{"compound": "MgCoGa5", "space_group": "P4/mmm", "method": "r2SCAN", "⟨q_Bader⟩(Mg) [e]": 1.63, "⟨q_Bader⟩(Co) [e]": -0.57, "⟨q_Bader⟩(Ga) [e]": -0.21}
{"compound": "SrWF6", "space_group": "R-3", "method": "r2SCAN+U", "Curie temperature (Tc) [K]": 0.31, "mean-field ordering temperature [K]": 0.41, "Weiss temperature θW [K]": 0.41, "width of the magnon spectrum [meV]": 0.17, "spin-wave exchange stiffness D [meV Å²]": 0.48, "exchange stiffness constant Aex [pJ/m]": 0.00}
{"compound": "F4GeNi", "space_group": "No. 31", "method": "HSE06", "calculated Eg [eV]": 5.1}
{"compound": "PbV2Cl6", "space_group": "P-31m", "method": "r2SCAN+U+rVV10 shifted to the HSE06 gap", "n(E ⊥ c) at 589 nm": 2.02, "refractive index along the c axis at 589 nm": 2.03}
{"compound": "BaGaRuZn2", "space_group": "No. 123", "method": "r2SCAN", "interband imaginary permittivity ε″ at 3 eV": 8.0, "interband imaginary permittivity ε″ at 5 eV": 7.7}
{"compound": "AgCl6LiMn2", "space_group": "No. 146", "method": "r2SCAN+U shifted to the HSE06 gap", "direct absorption edge (α = 1 μm⁻¹) [eV]": 5.14, "calculated E_onset − Eg [eV]": 0.28, "direct absorption edge (α = 10 μm⁻¹) [eV]": 5.40, "α at 589 nm (direct transitions only) [per μm]": 0.00, "ideal solar cell efficiency η (thickness L = 0.5 μm, direct absorption) [%]": 0.0}
{"compound": "EuS", "space_group": "Pm-3m", "method": "r2SCAN", "⟨q_Bader⟩(Eu) [e]": 1.42, "⟨q_Bader⟩(S) [e]": -1.42}
{"compound": "InS2Zr", "space_group": "No. 166", "method": "r2SCAN+rVV10", "R(450 nm) [%]": 45, "R(550 nm) [%]": 30, "R(633 nm) [%]": 44, "R(650 nm) [%]": 48}
{"compound": "Ba2GeAsN", "space_group": "P21/m", "method": "r2SCAN+rVV10", "G-modulus [GPa]": 23.0, "tensile modulus [GPa]": 59.0, "negative ratio of transverse to axial strain": 0.29, "density [g/cm³]": 5.48, "bulk modulus [GPa]": 44.8, "universal anisotropic index": 0.69}
{"compound": "Pd3Se6Te2", "space_group": "No. 148", "method": "r2SCAN", "elastic stiffness constant C15 [GPa]": -0.8}
{"compound": "AcN4SrTc", "space_group": "No. 11", "method": "r2SCAN", "elastic stiffness constant C44 [GPa]": 18.7, "elastic stiffness constant C55 [GPa]": 27.2, "elastic stiffness constant C66 [GPa]": 12.4, "elastic stiffness constant C15 [GPa]": -23.5, "elastic stiffness constant C25 [GPa]": -6.7, "elastic stiffness constant C35 [GPa]": -30.4}
{"compound": "ordered RuSb1.5As0.5", "space_group": "No. 6", "method": "r2SCAN", "elastic stiffness constant C44 [GPa]": 57.5, "elastic stiffness constant C55 [GPa]": 126, "elastic stiffness constant C66 [GPa]": 106, "elastic stiffness constant C15 [GPa]": -2.8, "elastic stiffness constant C25 [GPa]": -1.7, "elastic stiffness constant C35 [GPa]": -6.6}
{"compound": "Fe5Pd2Rh2", "space_group": "No. 12", "method": "r2SCAN", "magnetization M [μ_B/atom]": 2.0}
{"compound": "F7Fe4O", "space_group": "No. 4", "method": "r2SCAN+U", "distance to the convex hull [meV atom⁻¹]": 38, "density [g/cm³]": 4.31}
{"compound": "F6MnSnTl2", "space_group": "No. 148", "method": "r2SCAN+U shifted to the HSE06 gap", "direct absorption edge (α = 1 μm⁻¹) [eV]": 3.35, "calculated E_onset − Eg [eV]": 0.18, "direct absorption edge (α = 10 μm⁻¹) [eV]": 4.22, "α at 589 nm (direct transitions only) [per μm]": 0.00, "ideal solar cell efficiency η (thickness L = 0.5 μm, direct absorption) [%]": 1.8}
{"compound": "Ag8GeTe6", "space_group": "P1", "method": "r2SCAN+rVV10", "electric field gradient (EFG) Vzz at germanium nuclei [×10²¹ V/m²]": -2.58, "ηQ(Ge)": 0.56, "magnitude of CQ(Ge) [MHz]": 12.2, "highest Ge NQR frequency [MHz]": 1.98}